M08-SO run on HfSnO₄ (I-4m2), biaxially strained by -0.8% in the (110) plane finished: calculated band gap = 7.77 eV